Computed values

Calculations on Mg6SbAs3 in R-3m, rhombohedral with SCAN (remark: doubtful: the cell and its end members may not have kept one structure) yield a formation energy referenced to the Pn-3m phases of Mg3As2 and Mg3Sb2 of 5.788 meV per atom.